one adsorbed Ga atom on an Zn(0001) substrate was studied in transition-state theory on PBEsol with r²SCAN+rVV10's prefactor (remark: the same calculation in r2SCAN+rVV10 missed its lab check on barriers; only a scale, as the barrier is under 3 kT), where its rate per path of hopping in the easiest direction (25 °C) equals 6.8e+11 s⁻¹, its rate per path of hopping in the easiest direction (100 °C) equals 7.7e+11 s⁻¹, its rate per path of hopping in the easiest direction (250 °C) equals 8.8e+11 s⁻¹ and its rate per path of hopping in the easiest direction (400 °C) equals 9.6e+11 s⁻¹.